First-principles data

[r2SCAN+rVV10] BiLa4Sb3 in I4/mmm: formation energy per atom = -1.47 eV atom⁻¹
[r2SCAN meta-GGA] Hg2CdO2(SO4) in P-1: formation energy per atom = -1.11 eV atom⁻¹
[r2SCAN meta-GGA] potassium amidosulfate (KNH2SO3) in Pbcm: formation energy per atom = -1.24 eV atom⁻¹
[r2SCAN meta-GGA] Ge3PtSr2Zn4 in P-4m2: formation energy per atom = -0.49 eV atom⁻¹
[r2SCAN meta-GGA] GaIrTi in P-62m: formation energy per atom = -0.86 eV atom⁻¹
[r2SCAN+rVV10] Fr5H3I2 in C2/m: formation energy per atom = -0.80 eV atom⁻¹
[r2SCAN+U] Ca3CuNi2O16P4 in C2/c: formation energy per atom = -2.59 eV atom⁻¹
[r2SCAN meta-GGA] B3F12Gd in P6_3/m: formation energy per atom = -3.40 eV atom⁻¹
[r2SCAN meta-GGA] Be4H7F in Pmn21: formation energy per atom = -0.46 eV atom⁻¹
[r2SCAN+rVV10] CsS4TlW in P2_1/m: formation energy per atom = -0.91 eV atom⁻¹
[r2SCAN meta-GGA] CuNd2S5Sc in Cmc2_1: formation energy per atom = -2.00 eV atom⁻¹
[r2SCAN+rVV10] PdTaTe2 in P2_1/c: formation energy per atom = -0.40 eV atom⁻¹
[r2SCAN meta-GGA] MgNi2Zr in P4/mmm: formation energy per atom = -0.25 eV atom⁻¹
[r2SCAN meta-GGA] In5SnZr6 in Immm: formation energy per atom = -0.44 eV atom⁻¹
[r2SCAN meta-GGA] As2NaO8Pa in I-4m2: formation energy per atom = -2.20 eV atom⁻¹
[r2SCAN meta-GGA] Na2Cr3Te2Se4 in C2/m: formation energy per atom = -0.87 eV atom⁻¹